DFT results

When a Li(i)-Ti(Hf) pair in monoclinic HfO2 in P2_1/c (total magnetic moment 1 μB for q = 0 and 2 μB for q = -1) is calculated with r2SCAN + one-dimensional multiphonon theory with HSE06 coupling (remark: from an extrapolated curve; near or past the s-wave limit, so it only shows fast capture; such values missed their lab check badly, and real capture can be far faster), the electron-capture cross section of the 0 charge state at 300 K, direct multiphonon process is 2.8e-14 cm².